{"formula": "cubic Be2IrTi", "sg": "#225", "case": "(111) face", "xc": "r²SCAN", "work function [eV]": 3.64}
{"formula": "tetragonal Ni2Ca5As", "sg": "#140", "xc": "r2SCAN, harmonic", "lowest optical phonon at Γ (negative if imaginary) by r2SCAN [cm⁻¹]": 60, "highest phonon at Γ without the LO shift by r2SCAN [cm⁻¹]": 254, "lowest phonon among the waves that double the cell (negative if imaginary) by r2SCAN [cm⁻¹]": -19, "most imaginary phonon (negative, or 0 if there is none) by r2SCAN [cm⁻¹]": -19, "top of the phonon spectrum by r2SCAN [cm⁻¹]": 254}